Computed values

DFT (r2SCAN) predicts that NiPd2Cu in Fm-3m, no. 225 has an interband ε2 (3 eV) of 9.9 and an interband ε2 (5 eV) of 4.7.
hybrid DFT (HSE06) gives C12H9N3O2S in P-1, no. 2 a calculated band gap of 3.18 eV.
DFT (r2SCAN) gives Ag2Zn4Ga5 in C2/m, no. 12 a mean Bader charge (Ag) of -0.32 e, a mean Bader charge (Zn) of 0.13 e and a mean Bader charge (Ga) of 0.03 e.
r²SCAN+rVV10 predicts that C13H12MnN8 in P-1, no. 2 has an elastic constant (C24) of -2.5 GPa, an elastic constant (C25) of 1.3 GPa, an elastic constant (C26) of -6.6 GPa, an elastic constant (C34) of -0.9 GPa, an elastic constant (C35) of 3.7 GPa and an elastic constant (C36) of -1.5 GPa.